DFT results

Compound & System & Functional & Remark & Result \\
\hline
amorphous Ga-Zn oxide (Ga:Zn = 1:1) & Zn atom (bonded to 4 O; 3.34 Å from the defect) at interstitial H (charge -1; as H on metal; nearest metals Ga at 1.5 Å, Zn at 2.8 Å, Zn at 2.9 Å, Ga at 3.1 Å and Ga at 3.2 Å) & LAK on r2SCAN geometries & such values missed their lab check; a learned potential made the glass; usually not the lowest form at this charge & ⁶⁷Zn NMR quadrupolar coupling parameter C_Q -24.6 MHz \\
amorphous In-Ga-Zn oxide (In:Ga:Zn = 1:3:6) & Zn atom (bonded to 4 O at 1.92 to 1.99 Å), defect-free, quenched sample 5 & r2SCAN with semicore states & such values missed their lab check; a learned potential made the glass & ⁶⁷Zn NMR quadrupolar coupling parameter C_Q -18.7 MHz \\
amorphous ternary oxide containing indium and zinc in a mole ratio of 1 to 3 & Zn atom (with a share of the trapped electrons; neighbours O at 1.88, 1.97 and 2.13 Å; nearest metal In at 2.50 Å; 1.91 Å from the defect) at an O vacancy with one H 3.4 Å away (charge -1; as H on metal; the missing O was bonded to 4 Zn; the metals nearest to the vacant site are In at 1.8 Å, Zn at 1.9 Å, Zn at 1.9 Å, Zn at 2.7 Å and Zn at 3.1 Å) & LAK on r2SCAN geometries & such values missed their lab check; a learned potential made the glass; it may ionize in a larger cell; metals trap two of the electrons, and in HSE06 such forms are almost never as stable as charge +1 & ⁶⁷Zn NMR quadrupolar coupling parameter C_Q 25.8 MHz; EFG asymmetry parameter η 0.79 \\
amorphous ternary oxide containing gallium and zinc in a mole ratio of 1 to 2 & Zn atom (bonded to 4 O; 3.53 Å from the defect) at an O vacancy (charge 0; the missing O was bonded to 2 Ga and 2 Zn; nearest metals Ga at 1.5 Å, Zn at 1.5 Å, Ga at 1.9 Å, Zn at 2.9 Å and Ga at 3.5 Å) & DFT (r2SCAN) & such values missed their lab check; a learned potential made the glass & ⁶⁷Zn NMR quadrupolar coupling parameter C_Q 35.8 MHz; EFG asymmetry parameter η 0.25 \\
amorphous ternary oxide containing indium and zinc in a mole ratio of 1 to 2 & Zn atom (with a share of the trapped electrons; neighbours O at 1.92 and 1.98 Å; nearest metal Zn at 2.40 Å; 2.07 Å from the defect) at an O vacancy holding one H (charge -1; as H on metal; the missing O was bonded to 1 In and 3 Zn; nearest metals Zn at 1.9 Å, Zn at 2.1 Å, In at 2.3 Å, Zn at 2.4 Å and Zn at 2.8 Å) & DFT (r2SCAN) & such values missed their lab check; a learned potential made the glass; it may ionize in a larger cell; metals trap two of the electrons, and in HSE06 such forms are almost never as stable as charge +1 & ⁶⁷Zn NMR quadrupolar coupling parameter C_Q 44.9 MHz; EFG asymmetry parameter η 0.31 \\
amorphous ternary oxide containing indium and zinc in a mole ratio of 1 to 5 & Zn atom (bonded to 4 O at 1.92 to 2.00 Å) (the higher in coupling of 2 such), non-defective cell, melt-quench realization 5 & r2SCAN with semicore states & such values missed their lab check; a learned potential made the glass & ⁶⁷Zn NMR quadrupolar coupling parameter C_Q 12.9 MHz \\
amorphous ternary oxide containing gallium and zinc in a mole ratio of 2 to 1 & Zn atom (bonded to 4 O; 2.45 Å from the defect) at interstitial H (charge -1; as a hydroxyl; nearest metals Ga at 2.4 Å, Zn at 2.4 Å, Zn at 2.5 Å, Ga at 3.0 Å and Ga at 3.4 Å) & LAK on r2SCAN geometries & such values missed their lab check; a learned potential made the glass; metals trap two of the electrons; includes a lasting rearrangement of the glass & ⁶⁷Zn NMR quadrupolar coupling parameter C_Q 23.3 MHz \\
amorphous In-Zn oxide (In:Zn = 1:1) & Zn atom (bonded to 4 O; 3.71 Å from the defect) at an O vacancy holding one H (charge +1; as H on metal; the missing O was bonded to 1 In and 2 Zn; nearest metals Zn at 1.8 Å, Zn at 1.9 Å, In at 2.4 Å, In at 3.4 Å and Zn at 3.5 Å) & DFT (r2SCAN) & such values missed their lab check; a learned potential made the glass & ⁶⁷Zn NMR quadrupolar coupling parameter C_Q 15.8 MHz; EFG asymmetry parameter η 0.43 \\
amorphous ternary oxide containing gallium and zinc in a mole ratio of 1 to 5 & Zn atom (bonded to 4 O; 3.63 Å from the defect) at an O vacancy holding one H (charge -1; as H on metal; the missing O was bonded to 2 Ga and 1 Zn; nearest metals Ga at 1.4 Å, Ga at 1.6 Å, Zn at 1.7 Å, Zn at 3.2 Å and Zn at 3.3 Å) & DFT (r2SCAN) & such values missed their lab check; a learned potential made the glass; it may ionize in a larger cell; metals trap two of the electrons, and in HSE06 such forms are almost never as stable as charge +1 & ⁶⁷Zn NMR quadrupolar coupling parameter C_Q 23.9 MHz; EFG asymmetry parameter η 0.60 \\
amorphous 2:1:3 indium-gallium-zinc oxide & Zn atom (bonded to 4 O; 3.75 Å from the defect) at an O vacancy (charge 0; the missing O was bonded to 2 In and 2 Zn; nearest metals In at 1.3 Å, Zn at 2.1 Å, In at 2.4 Å, Zn at 3.1 Å and Zn at 3.1 Å) & HSE06 on r2SCAN geometries & such values missed their lab check; a learned potential made the glass & ⁶⁷Zn NMR quadrupolar coupling parameter C_Q -26.5 MHz \\
amorphous 1:1:2 indium-gallium-zinc oxide & Zn atom (neighbours O at 1.85, 1.87 and 1.96 Å; nearest metal Zn at 2.94 Å; 2.37 Å from the defect) at an O vacancy (charge +2; the missing O was bonded to 4 Zn; nearest metals Zn at 1.9 Å, Zn at 2.2 Å, Zn at 2.4 Å, Zn at 2.7 Å and Zn at 2.9 Å) & LAK on r2SCAN geometries & such values missed their lab check; a learned potential made the glass & ⁶⁷Zn NMR quadrupolar coupling parameter C_Q 52.5 MHz; EFG asymmetry parameter η 0.44 \\
amorphous In-Ga-Zn oxide (In:Ga:Zn = 4:1:1) & Zn atom (bonded to 4 O; 3.59 Å from the defect) at an O vacancy holding one H (charge -1; as H on metal; the missing O was bonded to 2 In, 1 Ga and 1 Zn; nearest metals Zn at 2.0 Å, In at 2.2 Å, In at 2.3 Å, Ga at 2.5 Å and Ga at 3.3 Å) & HSE06 on r2SCAN geometries & such values missed their lab check; a learned potential made the glass; it may ionize in a larger cell; metals trap two of the electrons, and in HSE06 such forms are almost never as stable as charge +1; the sign means little, as η is near 1 & ⁶⁷Zn NMR quadrupolar coupling parameter C_Q -23.8 MHz \\
amorphous ternary oxide containing indium and zinc in a mole ratio of 2 to 1 & Zn atom (bonded to 4 O; 2.37 Å from the defect) at interstitial H (charge -1; as a hydroxyl; nearest metals Zn at 2.4 Å, Zn at 2.5 Å, In at 2.7 Å, In at 2.8 Å and In at 3.0 Å) & HSE06 on r2SCAN geometries & such values missed their lab check; a learned potential made the glass; metals trap two of the electrons, and in HSE06 such forms are almost never as stable as charge +1; includes a lasting rearrangement of the glass & ⁶⁷Zn NMR quadrupolar coupling parameter C_Q 21.2 MHz \\
amorphous In-Ga-Zn oxide (In:Ga:Zn = 2:3:1) & Zn atom (bonded to 4 O; 3.71 Å from the defect) at an O vacancy with one H 2.0 Å away (charge -1; as H on metal; the missing O was bonded to 1 In and 2 Ga; the metals nearest to the vacant site are In at 1.5 Å, Ga at 2.0 Å, Ga at 2.6 Å, Zn at 3.3 Å and Ga at 3.4 Å) & DFT (r2SCAN) & such values missed their lab check; a learned potential made the glass; it may ionize in a larger cell; metals trap two of the electrons, and in HSE06 such forms are almost never as stable as charge +1 & ⁶⁷Zn NMR quadrupolar coupling parameter C_Q 19.1 MHz; EFG asymmetry parameter η 0.37 \\